According to strained cells' stresses (r²SCAN), Y2ScN3 (space group P-3m1) has a longitudinal modulus, as AMSET was given it of 359 GPa.